Calculated properties

## beta1-PdZn(101) surface
r2SCAN results
work function: 4.7 eV

## Sr2Te(10-14) surface in R-3m, #166
r²SCAN+rVV10 results
work function: 2.6 eV

## Li2CaPt3(20-21) surface in P6/mmm, #191
r2SCAN results
work function: 3.4 eV

## ZrNbTc2(331) surface in Fm-3m, #225
r2SCAN results
work function: 3.9 eV

## ZrWSi(210) surface in Pnma, #62
PBEsol results
work function: 4.5 eV

## Pt4Cu3Al(114) surface in I4/mmm, #139
r2SCAN results
work function: 5.2 eV

## Nd3CuGe3 in C2/m, (20-1) surface
r2SCAN results
work function: 2.5 eV

## Nb3Mo2Ru(100) surface in Cmmm, #65
r2SCAN results
work function: 4.5 eV